Simulation summary

r2SCAN predicts that Cu1 F6 K2 Na1 [Fm-3m, No. 225] has a highest spin moment of any atom of 1.163 Bohr magnetons.

MS0 predicts that the Zr_W defect in Ru1 W3 [Pm-3n, No. 223] (1 in 24) (remark: doubtful: it includes the strain energy of another functional's geometry) has a substitution energy of -0.19 eV.

r2SCAN gives the Zn_Pd defect (13-fold site) in Al1 Au2 Pd3 [Cmmm, No. 65] (16.7% Zn) a density of states within about 0.4 eV of the Fermi energy of 0.282 states/eV per atom.

PBEsol predicts that the Cu_Ru defect in As1 Ge1 Ru2 Sr1 [I4mm, No. 107] (1 in 10) has a density of states within about 0.4 eV of the Fermi energy of 0.437 states/eV per atom.